Formula, Space group, Functional, Volume [Å³/atom]
H4SeY2, R-3m, HSEsol, 12.1
Cu3In, P-6m2, r²SCAN+SOC, 14.5
Co2Pb2Sr, I4/mmm, DFT (PBEsol), 21.8
WTi3, Cmmm, PET-MAD-S 1.6 (machine-learned potential), 16.8